Q: What does PBEsol ΔSCF on r2SCAN+rVV10 geometries give for a surface Rh atom (bonded to 9 Rh, and to P of the adsorbate; 0.1 Å above the adsorbate-free surface's top heavy atom) beside reacted PH3 (split into HP (on Rh) and 2 × H (on Rh)) on bare Rh(111) (coverage 1.01 per nm²) (remark: its lab check passed, but had no case like this; other products may be lower)?
A: The core-level Rh 3d5/2 binding energy (from the Fermi level, calibrated to one measured line) is 307.07 eV and the core-level Rh 3d5/2 binding-energy shift (relative to the substrate's own line) is -0.15 eV.